Crystal	Symmetry	System	Theory	Energy of formation [eV/atom]
CsAuO2	Immm	-	r²SCANh	-0.85
FeRh3N	P4/mmm	-	DFT (PBE)	0.20
PdIF	Pc, monoclinic	-	r²SCAN+rVV10	-0.79
PdCuF₄	Cc, monoclinic	-	r²SCANh	-1.70
TaSrTlO₄	Cmcm, orthorhombic	-	hybrid DFT (HSE06)	-2.48
ordered Mg₀.₈Zn₀.₂S	P3m1, trigonal	-	r²SCAN+rVV10	-1.49
double perovskite CuBiCs₂Br₆	-	no spin	DFT (r2SCAN)	-1.26
NaTl2LuF6	I4/m	-	hybrid DFT (HSE06)	-2.98
BiAsTe₃	C2/m, monoclinic	-	r²SCAN+D4	-0.11
ReCrO₄	C2/m, monoclinic	-	r²SCAN+U	-2.05
Zn₂Mn₂RbAs₃	Pmna, orthorhombic	-	r²SCAN+rVV10	-0.48
ScNa₃F₆	P2₁/c, monoclinic	-	DFT (r2SCAN)	-3.52
Ti₂Hf₇N₈Cl₂	P3̄m1, trigonal	no spin	DFT (PBE)	-1.65
Co₄YB₄	P4₂/nmc, tetragonal	-	DFT (PBE)	-0.51
CrTl₂Cl₄	I4/mmm, tetragonal	-	DFT (r2SCAN)	-1.30
NiCr2O7	C2	-	r²SCAN+U	-1.54